a-SiO₂ slab with 4.1 surface OH per nm², reaction [C8H17O3P]H* + HfCp(NMe2)3 → [C8H17O3P]Hf(C5H5)(NMe2)2* + HNMe2 (HfCp(NMe2)3 = (cyclopentadienyl)tris(dimethylamido)hafnium) at a full inhibitor layer of octylphosphonic acid (bound by OctPO3H2 + OH* → PC8H18O3* + H2O; 4.1 per nm²), 1.45 nm² cell, gas at 10 Pa by transition-state theory on optB88-vdW//r2SCAN+rVV10 (remark: not checked against measurements; from a constrained structure, not a true saddle; one patch of a glass that a learned potential made; the final products' energy is unknown; the slab has a lower form; with estimated vibrations) → log₁₀ of the net reaction rate per surface site (s⁻¹) at 150 °C, side reactions ignored -51.9, log₁₀ of the net reaction rate per surface site (s⁻¹) at 250 °C, side reactions ignored -43.0, log₁₀ of the net reaction rate per surface site (s⁻¹) at 350 °C, side reactions ignored -36.9
bare W(110) slab, reaction HfCp(NMe2)3 → Hf(C5H5)(NMe2)2* + NMe2* (HfCp(NMe2)3 = (cyclopentadienyl)tris(dimethylamido)hafnium) at a full inhibitor layer of butyltrihydroxysilane (bound by Si(nBu)(OH)3 → SiC4H11O3* + ½ H2; 5.4 per nm²), 1.48 nm² cell by optB88-vdW//r2SCAN+rVV10 (remark: not checked against measurements; a surface atom is drawn up, over an unknown barrier; from a constrained structure, not a true saddle) → ETS − E(separated reactants) 9.70 eV, surface reaction barrier starting from the adsorbed state 10.47 eV, change in transition-state energy on inhibition, inhibited minus uninhibited, most favourable site on each surface 11.94 eV